Computed values

a 4-atom Sb cluster on the bare TaC(100) surface (lowest-energy non-flat-lying structure) was studied in r²SCAN+rVV10, where its shortest Sb-Sb internuclear distance in the cluster equals 2.82 angstrom, its shortest bond length to surface C equals 2.22 angstrom, its Σq_Bader over the cluster atoms equals -0.44 e, its Hirshfeld net spin population N↑ − N↓ of the cluster equals 0.0 μB and its cluster adhesion energy referenced to the unrelaxed gas-phase cluster in its supported shape (positive means bound) equals 5.34 eV.